Computed values

compound	space group	case	functional	remark	result
Sc4C2As	Cmcm	-	r2SCAN	-	volume 16 Å³ per atom
Ca3Al3NbSi2O14	P321	-	HSE06	-	computed band gap 5.6 eV
rhombohedral AgSb2Te4	R-3m, rhombohedral	-	r2SCAN+rVV10	-	volume 30 Å³ per atom
monoclinic yttrium thorium nitride Y5ThN4	C2/m, monoclinic	-	r2SCAN	-	computed band gap 0.0 eV
hexagonal Hf3Ti2Al3 intermetallic	P6_3/mcm, hexagonal	(10-10)-oriented surface	the study of adsorption in HSE06+D4 (starting from r2SCAN's structures)	on one of two sides that nearly tie	adsorption energy of H by HSE06+D4 -1.37 eV; adsorption energy of H less that of N by HSE06+D4 2.14 eV
tetragonal Mg24Zn4Ni3GeO32	I4/mmm, tetragonal	-	r2SCAN+U	the magnetic order is undecided	largest atomic moment 1.65 μB; magnetisation 0.04 T; lead of parallel spins over the best other order -61 meV per magnetic atom
CaZn2P2	P-3m1	(10-11) surface	r2SCAN+rVV10	-	surface energy 0.7 J/m²
orthorhombic Dy2Ni2Cu intermetallic	Immm, orthorhombic	(112)-oriented surface, ISPIN = 1	r2SCAN	-	work function 3.4 eV
InGa3O6	P-1	interstitial Ag	a hydrogen-like model (on r2SCAN's band mass)	a hydrogen-like estimate	defect's donor level, below the conduction-band bottom 0.03 eV
hexagonal ScPtCd intermetallic	P-62m, hexagonal	-	r2SCAN	-	bulk modulus 112 GPa
orthorhombic lanthanum ytterbium selenide LaYbSe3	Cmcm, orthorhombic	-	r2SCAN+rVV10	-	formation energy -2.1 eV per atom
WOs3	P63/mmc	-	r2SCAN	-	bulk modulus 399 GPa